Simulation summary

formula  space group  case  theory  remark  net spin moment of the cell [μB]
Co7Ta  Fm-3m  neutral cobalt vacancy (V_Co) (next to 12 Co), supercell size: 32 atoms  r2SCAN+rVV10  doubtful  37.05